Simulation summary

| compound | space group | case | functional | adsorption energy of C by RPBE [eV] |
|---|---|---|---|---|
| Tb3Fe2Ni7 | R-3m | (0001) surface | RPBE | 1.69 |